Calculated properties

| crystal | case | method | remark | Fermi contact coupling A_iso of ¹⁷O [MHz] | ¹⁷O hyperfine tensor eigenvalue closest to zero [MHz] | ¹⁷O HFC tensor principal value of intermediate magnitude [MHz] | largest-magnitude principal component of the oxygen-17 hyperfine interaction [MHz] |
|---|---|---|---|---|---|---|---|
| a-InGaZnO4 at a low density of 5.53 g/cm³ | O atom (neighbours Ga at 1.82 Å (which has 3 O), Zn at 1.91 Å (4 O), Zn at 1.91 Å (4 O); 3.28 Å from the defect) at an O vacancy (charge +1; the missing O was bonded to 1 Ga and 2 Zn; nearest metals Ga at 1.8 Å, Zn at 1.9 Å, Zn at 2.2 Å, Zn at 3.2 Å and Zn at 3.5 Å) | LAK on r²SCAN geometries | not checked against measurements; a learned potential made the glass; this form is never the stable one in HSE06 | -78.0 | -66.0 | -66.0 | -101 |